First-principles data

CaLaPd2Sb2 (space group P-3m1) by HSE06 -> c33 73.27 GPa, c44 30.51 GPa, Poisson's ratio (Hill) 0.314, isotropic aggregate VP 3.929 km/s, vt (polycrystal) 2.046 km/s, Debye temperature (elastic) 233.2 K
Zr₃Se₄Te₂ (space group P3̄m1) by rVV10 -> c33 42.37 GPa, c44 11.28 GPa, Poisson's ratio (Hill) 0.246
MoSi2C3 (space group P63mc) by HSE06 -> c33 520.9 GPa, c44 112.3 GPa, Poisson's ratio (Hill) 0.247, isotropic aggregate VP 9.509 km/s, vt (polycrystal) 5.514 km/s, Debye temperature (elastic) 817.6 K
BiRbSe₂ (space group R3̄m) by PBEsol -> c33 57.92 GPa, c44 23.38 GPa, Poisson's ratio (Hill) 0.263, isotropic aggregate VP 3.213 km/s, vt (polycrystal) 1.821 km/s, Debye temperature (elastic) 191.2 K
CaSiTeO₆ (space group P6̄c2) by PBEsol -> c33 160.2 GPa, c44 32.97 GPa, Poisson's ratio (Hill) 0.297, isotropic aggregate VP 6.655 km/s, vt (polycrystal) 3.574 km/s, Debye temperature (elastic) 520.0 K
KCO₃ (space group R3̄c) by PBEsol -> c33 17.00 GPa, c44 7.81 GPa, Poisson's ratio (Hill) 0.357, isotropic aggregate VP 3.650 km/s, vt (polycrystal) 1.719 km/s, Debye temperature (elastic) 221.8 K
TiTa₂Si₃C₆ (space group P3m1) by HISS -> c33 405.9 GPa, c44 62.31 GPa, Poisson's ratio (Hill) 0.305, isotropic aggregate VP 7.342 km/s, vt (polycrystal) 3.890 km/s, Debye temperature (elastic) 567.4 K
GaAgHf (space group P6̄m2) by PBEsol -> c33 175.0 GPa, c44 64.48 GPa, maximum zone-centre phonon frequency ω_max of the modelled cell 222.3 cm-1, Poisson's ratio (Hill) 0.292, isotropic aggregate VP 4.367 km/s, vt (polycrystal) 2.368 km/s
FeCoScGe₂ (space group I4̄m2) by PBEsol -> c33 250.5 GPa, c44 65.91 GPa, Poisson's ratio (Hill) 0.306, isotropic aggregate VP 5.871 km/s, vt (polycrystal) 3.102 km/s, Debye temperature (elastic) 423.8 K
Zr3Ni2Ga (space group P4/mmm) by PBEsol -> c33 186.7 GPa, c44 44.45 GPa, direction-averaged Drude plasma frequency 3.830 eV, ωp (basal plane) 4.112 eV, c-axis Drude plasma frequency 3.191 eV, ⟨ρλ⟩ (orientational average) 12.65 10⁻¹⁶ Ω m²
Al₃InSb₄ (space group I4/mmm) by PBEsol -> c33 134.5 GPa, c44 6.06 GPa, Poisson's ratio (Hill) 0.382
YMg₆Ca (space group P6̄m2) by PBEsol -> c33 79.32 GPa, c44 19.28 GPa, Poisson's ratio (Hill) 0.326, isotropic aggregate VP 4.970 km/s, vt (polycrystal) 2.528 km/s, Debye temperature (elastic) 287.2 K